According to DFT-r2SCAN, a Ba(K) center in cubic K2TaNbO6 in #225 (substituted fraction x = 1/8) (remark: doubtful: two programs disagree under PBEsol) has a substitutional energy of -2.28 eV. At the DFT-r2SCAN level, a Ca(Sr) center in orthorhombic SrRuO3 in #74 (substituted fraction x = 1/6) (remark: doubtful: it includes the strain energy of another functional's geometry) shows a substitutional energy of 0.11 eV.